PBE0-D3(BJ)//ωB97X-D3(BJ) run on polar dissociation of an isolated Co(O₂CH)₂ molecule to Co(O₂CH)⁺ and O₂CH⁻ by electron impact (remark: not checked against measurements) finished: thermochemical reaction threshold ΔE(0 K) = 8.93 eV
detailed balance with unit sticking on r2SCAN+rVV10//rev-vdW-DF2 run on AlCl₃(ads) on Mo(321) (remark: the same calculation in rev-vdW-DF2 missed its lab check on binding energies; some starts fell apart, so it may be short-lived) finished: log10(k_des/s⁻¹) at 200 °C = -23.9, log10(k_des/s⁻¹) at 300 °C = -16.9, log10(k_des/s⁻¹) at 400 °C = -11.9